First-principles data

Y3GaTe2 (Immm) / r2SCAN / G: 35 GPa / E-modulus: 89 GPa